We ran DFT-r2SCAN on Ca1 Pt1 Rh1 [Imma] and found that its real part of the dielectric function at 633 nm is -13 and its absorptive part ε2 of the complex permittivity for 633 nm light is 20.

We ran DFT-r2SCAN on ordered LaIn₁.₅Ga₀.₅ [Fmmm] and found that its real part of the dielectric function at 633 nm is 2.6 and its absorptive part ε2 of the complex permittivity for 633 nm light is 15.